{"compound": "MoReS₂Se₂", "space_group": "P-6m2", "system": "(0001) in-plane biaxial strain of +1%", "method": "DFT-LDA", "density of states within about 0.2 eV of the Fermi level [states/eV per atom]": 0.552}
{"compound": "cubic perovskite SrNbO₃", "system": "+2.4% strain along the [111] axis, no transverse cell relaxation", "method": "DFT (PBEsol)", "remark": "doubtful", "density of states within about 0.2 eV of the Fermi level [states/eV per atom]": 0.244}
{"compound": "TaRe₂S₅Se", "system": "freestanding sheet", "method": "r2SCAN meta-GGA", "density of states within about 0.2 eV of the Fermi level [states/eV per atom]": 0.352}
{"compound": "TaS₂", "system": "freestanding sheet", "method": "BLYP", "density of states within about 0.2 eV of the Fermi level [states/eV per atom]": 0.614}